Computed values

compound; system; method; remark; result
amorphous InGaZnO₄; "O atom (bonded to 2 In and 1 Zn; 2.88 Å from the defect) at interstitial H (charge -1; as H on metal; nearest metals Zn at 1.7 Å, Zn at 1.7 Å, Zn at 2.6 Å, Zn at 2.8 Å and Zn at 3.3 Å)"; HSE06 on r2SCAN geometries; "such values missed their lab check; a learned potential made the glass; usually not the lowest form at this charge; includes a lasting rearrangement of the glass"; ¹⁷O quadrupole coupling C_Q (eQV_zz/h) 5.63 MHz
amorphous In-Ga-Zn oxide (In:Ga:Zn = 1:1:2); O atom (bonded to 2 In and 2 Zn at 1.95 to 2.14 Å), defect-free, quenched sample 5; r2SCAN meta-GGA; "such values missed their lab check; a learned potential made the glass"; "¹⁷O quadrupole coupling C_Q (eQV_zz/h) -3.41 MHz; ηQ 0.14"